Calculated properties

With HSE06 on r2SCAN geometries, we obtain for an O atom (bonded to 1 In, 1 Ga and 1 Zn; 3.91 Å from the defect) (the lower in coupling of 2 such) at an O vacancy (charge +2; the missing O was bonded to 2 In and 1 Zn; nearest metals In at 2.2 Å, Zn at 2.5 Å, Ga at 2.9 Å, In at 3.4 Å and Zn at 3.5 Å) in amorphous InGaZnO₄ generated with a cooling rate of 3 K/ps (remark: such values missed their lab check; a learned potential made the glass) a quadrupole coupling C_Q of ¹⁷O of 5.03 MHz.
Calculations on a H_O center in ordered Hf₀.₅Zr₀.₅O₂ [#4] (ordered alloy, Wyckoff position 2a, neighbors: 2 Zr + 1 Hf + 1 O, mean distance 2.21 Å) with G0W0@r2SCAN + r2SCAN relaxation energies (remark: the carriers may be the host's own; a charge may not be stable; the host's gap may be too narrow; the carriers probably lie mostly on the host's atoms; not converged with the cell's size; not checked against measurements) yield a transition level above valence band (+1/0) of 5.18 eV and a transition level above valence band (0/-1) of 4.94 eV.
Calculations on a surface Y atom (bonded to 5 O, and to Cl of the adsorbate; 0.8 Å below the adsorbate-free surface's top heavy atom; one of 3 alike) beside reacted MoO2Cl2 (split into ClMoO2 (on O and Y) and Cl (on Y)) on bare bixbyite Y2O3(111) (coverage 0.52 per nm²) with r2SCAN+rVV10 (remark: other products may be lower) yield a shortest bond length Y-O of 2.17 Å, a longest bond length Y-O of 2.38 Å and a bond length Y-Cl (to the adsorbate) of 2.88 Å.
Calculations on the gas-phase reaction Al(CH2CHCH2)(N(CH3)2)2 → AlH(CH2CHCH2)(N(CH3)2) + CH3NCH2 with r2SCAN-D4//PBE0-D3(BJ) (remark: the same calculation in ωB97M-V missed its lab check on main-group barriers; the saddle lies below the separated products) yield an activation enthalpy at 298 K (one step) of 153.7 kJ/mol.
With optB88-vdW//rev-vdW-DF2, we obtain for the reaction MoO2Cl2* → MoO2Cl* + Cl* on Mo(110) precovered with 8.0 Cl per nm² (1.12 nm² cell) (remark: the same calculation in rev-vdW-DF2 missed its lab check on clean surfaces' barriers; the layer rearranges into a higher form than its reference, and a lower one may exist) an activation barrier from the adsorbed reactant of 0.47 eV, an energy of the transition state relative to the gas-phase reactant of -0.91 eV and an energy of the transition state less that on the clean surface, both relative to the gas of 3.56 eV.
With transition-state theory on r2SCAN+rVV10, we obtain for the reaction O-[C3H9Si]* + Ru(EtCp)2 → O-Ru(EtCp)* + [C3H9Si]EtCp (Ru(EtCp)2 = bis(ethylcyclopentadienyl)ruthenium) at a full inhibitor layer of (dimethylamino)trimethylsilane (bound by SiMe3(NMe2) + H* → SiC3H9* + C2H7N; 2.5 per nm²) on amorphous HfO₂ surface bearing 6.7 OH groups per nm² (surface cell area 1.19 nm², p = 10 Pa) (remark: not checked against measurements; from a constrained structure, not a true saddle; one patch of a glass that a learned potential made; the final products' energy is unknown; with estimated vibrations) a log10 of the net rate per site in s⁻¹, ignoring competing reactions (150 °C) of -51.6, a log10 of the net rate per site in s⁻¹, ignoring competing reactions (250 °C) of -42.1 and a log10 of the net rate per site in s⁻¹, ignoring competing reactions (350 °C) of -35.6.
Calculations on the reaction SiHCl* → Si* + HCl(g) (elimination from an adsorbed fragment; the group's Cl leaves with one of its own H atoms) bridging the two atoms of one dimer (Si and Si) on 2×1-reconstructed Si(001), otherwise H-terminated (2.36 nm² simulation cell) with HSE06-D3(BJ)//r2SCAN+rVV10 with a CCSD(T) cluster correction (remark: not checked against measurements) yield an activation barrier of 2.76 eV and a reverse barrier (from the adsorbed products) of 0.48 eV.
Calculations on the gas-phase ion-pair formation e⁻ + IMe → C4H5N2⁻ (SMILES C[N+]1=[C-][N]C=C1) + CH3⁺ + e⁻ (parent molecule: 1,3-dimethylimidazol-2-ylidene) with ωB97M-V//ωB97X-D3(BJ) (remark: not checked against measurements) yield a thermochemical threshold energy at 0 K of 11.27 eV.
With B2GP-PLYP-D3(BJ)//ωB97X-D3(BJ), we obtain for gas-phase negative ion formation via e⁻ + NbCl₅(NH₃) → NbCl₄(NH₃) + Cl⁻ (remark: not checked against measurements) a thermochemical threshold energy at 0 K of -0.42 eV.
Calculations on gaseous Ge(OMe)3 (name: trimethoxogermanium) with ωB97M-V//ωB97X-D3(BJ) yield a O 2p share of the orbital emptied by vertical ionization of 40 %, a Ge 4s share of the orbital emptied by vertical ionization of 24 %, a Ge 4p share of the orbital emptied by vertical ionization of 24 %, a C 2p share of the orbital emptied by vertical ionization of 4 % and a root-mean-square radius of the orbital emptied by vertical ionization of 1.8 Å.
With ωB97M-V/SMD//B3LYP-D4, we obtain for the aqueous cleavage of the Si-C bond of Si(OH)3-CH2SiH3 (a cluster model of SiC or SiCO) by water (4 further explicit waters, in pure water, associative path) (remark: this method missed its lab check) a Gibbs energy of the reactant complex relative to the separated reactants (25 °C) of 13.8 kJ/mol, a Gibbs energy of the first transition state relative to the separated reactants (Si-O forms and 2 H transfers, 25 °C) of 102.9 kJ/mol, a Gibbs energy of the intermediate relative to the separated reactants (adduct, 25 °C) of 101.9 kJ/mol, a Gibbs energy of the second transition state relative to the separated reactants (Si-C breaks and H transfer, 25 °C) of 181.7 kJ/mol and a Gibbs energy of the product complex relative to the separated reactants (25 °C) of -63.9 kJ/mol.
With DFT-HSE06, we obtain for a Si vacancy near the interface of pseudomorphic Si0.75Ge0.25 on Si(001) (7.6 Å into the Si0.75Ge0.25 from interface 1, at a site bonded to 1 Ge + 3 Si) (remark: one site in one model; this method missed its lab check) a transition level above valence band of Si0.75Ge0.25 (0/-1) of 0.57 eV, a transition level below conduction band of Si0.75Ge0.25 (0/-1) of 0.34 eV, a transition level above valence band of Si (0/-1) of 0.83 eV, a transition level below conduction band of Si (0/-1) of 0.29 eV, a transition level above valence band of Si0.75Ge0.25 (-1/-2) of 0.75 eV and a transition level below conduction band of Si0.75Ge0.25 (-1/-2) of 0.16 eV.
Calculations on an S atom (bonded to O and Si of the surface) of adsorbed atomic S on amorphous SiO₂ bearing 4.1 OH groups per square nanometer (coverage 0.69 × 10¹⁴ cm⁻²) with r2SCAN on r2SCAN+rVV10 geometries (remark: one small patch, and a learned potential made the glass; the surface is metastable, as it has a lower form; a bond of the surface opens) yield a Bader charge of S (ground state) of -0.15 e, a Bader charge of S (with the core hole, counting its charge) of 0.14 e and an adsorbate's gain of Bader electrons with the core hole (which overstates the charge transfer) of 0.71.
With rev-vdW-DF2//r2SCAN+rVV10, we obtain for the reaction [C4H9S]* + Ru(EtCp)2 → EtCp* + [C4H9S]Ru(EtCp) (Ru(EtCp)2 = bis(ethylcyclopentadienyl)ruthenium) at a full inhibitor layer of butanethiol (bound by BuSH + OH* → C4H9S* + H2O; 2.7 per nm²), less one molecule per cell, on amorphous TiO₂ surface bearing 4.1 OH groups per nm² (1.46 nm² periodic slab model) (remark: not checked against measurements; a higher saddle may lie on the way; from a constrained structure, not a true saddle; one patch of a glass that a learned potential made; the constraint may raise the top; the products lie above the transition state) a transition-state energy (relative to the separated reactants) of 1.36 eV.
With ωB97X-D3(BJ), we obtain for gaseous SiMe2(OSiMe3) (name: dimethyl(trimethylsiloxo)silicon) a Hirshfeld charge on the central Si atom of 0.33 e, a Hirshfeld charge on each methyl ligand of -0.08 e, a Hirshfeld charge on the trimethylsiloxo ligand of -0.17 e, a Hirshfeld spin population on the central Si atom of 0.72, a Hirshfeld spin population on each methyl ligand of 0.09 and a Hirshfeld spin population on the trimethylsiloxo ligand of 0.09.
With ωB97M-V//ωB97X-D3(BJ), we obtain for the gas-phase dissociative electron attachment e⁻ + ZnCl(acac) → ZnCl + acac⁻ (acac: acetylacetonato) (remark: not checked against measurements) a thermochemical threshold energy at 0 K of 1.42 eV.